DFT results

| Formula | Case | Method | Remark | Result |
|---|---|---|---|---|
| removal of NH2 from gaseous ScBr2(NH2) to leave ScBr2 | - | CCSD(T)//ωB97X-D3(BJ) | not checked against measurements | BDE at 0 K 4.63 eV |
| Ti(NH)Cl3*-to-Ti(HCl)NCl2* step over the N/Ti-terminated TiN(100) facet | - | harmonic transition-state theory on r2SCAN+rVV10//rev-vdW-DF2 | the same calculation in rev-vdW-DF2 missed its lab check on barriers; a bond is so stretched that an adsorbate may be little more than its pieces | log10(k_rev/s⁻¹) at 300 °C 11.5 |
| Ru(0001) with 8.9 F per nm² on its terrace | etch step *RuO + *F → RuOF(g) (the Ru is an adatom, and takes F from the terrace), 1.01 nm² cell | r2SCAN+rVV10 | not checked against measurements; a structure isn't fully relaxed; the open-shell product is less sure | effective activation energy Ea,eff (largest uphill climb from any state to a later one, desorption included) 4.57 eV |
| N2 adsorbed on α-quartz SiO2(0001) with 9.7 × 10¹⁴ geminal silanols per cm² | molecularly adsorbed at 0.70 per nm² | ωB97M-V//r2SCAN+rVV10 | the same calculation in r2SCAN+rVV10 missed its lab check | binding energy to the surface (negative if bound) -0.14 eV |